DFT results

With r²SCAN+rVV10, we obtain for Sn (100) on a rhombohedral trifluoride-type AlF3 (11−20) substrate an interface spacing of 2.60 Å.

With r²SCAN+rVV10, we obtain for Pb (111) on a X1 oxyorthosilicate-type La2SiO5 (100) substrate an interface spacing of 2.91 Å.

Calculations on Rh (111) on an α-MoB-type WB (112) substrate with r²SCAN+rVV10 yield an interface spacing of 1.68 Å.

With r²SCAN+rVV10, we obtain for Ca(111) on WSi2(110) (molybdenum disilicide structure) an interface spacing of 2.28 Å.

With r²SCAN+rVV10, we obtain for Cu (001) on a wurtzite-type ZnO (11−20) substrate an interface spacing of 1.91 Å.

With r²SCAN+rVV10, we obtain for Pt(111) on Al-ended Ti2AlN(0001) (211 MAX structure) an interface spacing of 2.12 Å.

Calculations on Pt(111) on HfO2(210) (polar orthorhombic hafnia structure) with r²SCAN+rVV10 yield an interface spacing of 2.00 Å.

With r²SCAN+rVV10, we obtain for Mo(110) on SrO(110) (rock salt structure) an interface spacing of 2.10 Å.